r2SCAN meta-GGA run on HfTiN2 (space group C2/m), (010) surface, 6.1 Å film finished: density of states within about 0.2 eV of the Fermi level = 0.430 states/eV per atom
DFT (PBEsol) run on ZnSnSb2 (zinc tin antimonide) (space group P-4m2), (0 0 1) facet, t_film = 9.4 Å finished: theoretical band gap = 0.00 eV; vs measured: bulk ZnSnSb2 (phase not stated): band gap = 0.4 eV (298 K)
DFT (PBE) run on ZrTiO4 (space group I-4m2), (100) surface, 5.8 Å film (remark: doubtful: it includes the strain energy of another functional's geometry) finished: surface energy = 0.74 J/m2
HSE06@PBE run on Pb2STe (space group P3m1), (11-20) surface, 6.5 Å film finished: electron affinity = 3.96 eV